Task: estimate the r2SCAN+rVV10 result for the etch step *AlF + *O + HF(g) + H2O(g) → *AlF-F + *O-H + H2O(g) (HF splitting its H-F bond over AlF and O, with H2O as the proton's relay) on amorphous Al2O3 slab carrying 7.2 F atoms per nm² of surface (at a site with one Al, initially bonded to F at 1.78 Å and to O at 1.80, 1.88, 1.88 and 1.88 Å, 1.11 nm² cell) (remark: a surface atom is also pulled from its site; one patch of a glass that a learned potential made; one site of one small amorphous model; the surface is metastable, as it has a lower form).
Answer: theoretical post-step slab gap (thin slab, incl. surface states, free of gaseous products) 4.61 eV